Simulation summary

hydrogenation of the surface acac ligand to Hacac* by CH3CH2OH*, leaving CH3CH2O*, on Ru(0001), Hacac: acetylacetone (enol), acac: acetylacetonate / RPBE//rev-vdW-DF2 (remark: not checked against measurements) / energy change of the surface reaction, each species adsorbed on its own: -0.06 eV
elementary step CH3O* + * → CH3* + O* on Mo(110) / RPBE//rev-vdW-DF2 (remark: not checked against measurements) / energy change of the surface reaction, each species adsorbed on its own: -1.38 eV
α-quartz SiO2(0001) with 9.7 F per nm², etch step (*O)2SiF2 + ClF3(g) → (*O)SiF3 + *OClF2 (ClF3 breaking the Si-O back bond), 1.44 nm² cell / HSE06-D3(BJ)//r2SCAN+rVV10 (remark: not checked against measurements; other bonds change too) / reaction energy from the separated reactants to the product: 0.72 eV
the reaction Ir(CH2CHCH2)2* + H* → Ir(CH2CHCH2)* + CH3CHCH2* on Ir(111) / optB88-vdW//rev-vdW-DF2 (remark: this method puts whole depositions too far uphill) / energy change of the surface reaction, each species adsorbed on its own: 0.13 eV